r2SCAN+rVV10 gives Nb2PtSe4S2 in C2/m a color coordinate L* of 66, an a* coordinate in CIELAB color space of 1, a color parameter b* of -2 and a C*_ab of 2.